First-principles data

According to DFT (r2SCAN), B<sub>2</sub>InO<sub>6</sub>Sc (R-3) (calculated at 600 K) has a lattice thermal conductivity within one 100 nm grain (a) of 5.3 W/(m K), a lattice thermal conductivity within one 100 nm grain (b) of 5.3 W/(m K) and a lattice thermal conductivity within one 100 nm grain (c) of 3.8 W/(m K).

According to r²SCAN+U+rVV10, molybdenum trichloride (P-31c) (calculated at 600 K) has a lattice thermal conductivity within one 100 nm grain (a) of 2.0 W/(m K), a lattice thermal conductivity within one 100 nm grain (b) of 2.0 W/(m K) and a lattice thermal conductivity within one 100 nm grain (c) of 0.39 W/(m K).

At the r²SCAN+rVV10 level, MgS<sub>3</sub>Si (P2<sub>1</sub>/m) (calculated at 300 K) shows a lattice thermal conductivity within one 100 nm grain (a) of 3.0 W/(m K), a lattice thermal conductivity within one 100 nm grain (b) of 8.8 W/(m K) and a lattice thermal conductivity within one 100 nm grain (c) of 0.71 W/(m K).

At the r²SCAN+rVV10 level, SeSr<sub>3</sub>Te<sub>2</sub> (P-3m1) (calculated at 300 K) shows a lattice thermal conductivity within one 100 nm grain (a) of 4.5 W/(m K), a lattice thermal conductivity within one 100 nm grain (b) of 4.5 W/(m K) and a lattice thermal conductivity within one 100 nm grain (c) of 4.9 W/(m K).